Crystal, System, Theory, Remark, Mean bond distance of the stretching bonds [Å]
amorphous SiO2 with 4.1 OH per nm², "band of the O-H stretch of hydrogen-bonded OH bonded to Si (the higher in wavenumber of 2 such; one mode per cell) at the reacting site before the step O-H* + Hf(NEtMe)4 → O-Hf(NEtMe)3* + HNEtMe, 1.5 nm² cell", DFT (PBEsol), "one small patch, and a learned potential made the glass", 0.991